{"formula": "bare, distorted (100) surface of cubic TaN", "case": "In atom (bonded to 3 C, and to N of the surface) of intact adsorbed InMe3, coverage = 0.65/nm2", "xc": "PBEsol ΔSCF on r2SCAN+rVV10 geometries", "remark": "not checked against measurements; the thin slab distorts; the surface is metastable, as it has a lower form; the slab is probably too thin, so it may be 0.4 eV off; at best metastable, as a reacted form is lower", "work-function-corrected In 3d5/2 core-level shift relative to In bonded to 3 C in gaseous InMe3 (adsorbate-free surface Φ added) [eV]": -2.02}
{"formula": "clean InP(110)", "case": "surface In atom (bonded to 3 P, and to F of the adsorbate; 0.4 Å below the adsorbate-free surface's top heavy atom; one of 2 alike) beside reacted SF6 (split into F3S (with no bond to the surface), 2 × F (on In) and F (on P)), coverage = 0.68/nm2", "xc": "PBEsol ΔSCF on r2SCAN+rVV10 geometries", "remark": "its lab check passed, but had no case like this; other products may be lower", "binding energy offset of the indium 3d5/2 photoemission peak from the substrate's own peak [eV]": 0.17}
{"formula": "fluorinated bixbyite In2O3(111), with 3.4 bridging F per nm²", "case": "surface In atom (bonded to 5 O, and to Cl of the adsorbate; 1.3 Å below the adsorbate-free surface's top heavy atom) beside reacted SiMe3Cl (split into C3H9FSi (with F from the slab, with no bond to the surface) and Cl (on In)), coverage 0.56 per nm²", "xc": "r2SCAN ΔSCF on r2SCAN+rVV10 geometries", "remark": "its lab check passed, but had no case like this; other products may be lower", "binding energy offset of the indium 3d5/2 photoemission peak from the substrate's own peak [eV]": 0.27, "ΔBE_initial(In 3d5/2) vs. substrate peak [eV]": 0.22, "final-state (screening) contribution to the In 3d5/2 binding energy shift from the substrate line [eV]": 0.05}